Computed values

half-Heusler HfCoSb (space group F-43m) by LAK -> formation energy per atom -0.48 eV/atom
iron monoxide (space group #225) by vdW-DF3-opt2 -> formation energy per atom -1.03 eV/atom [experiment: formation enthalpy = -266 kJ/mol (NaCl type)]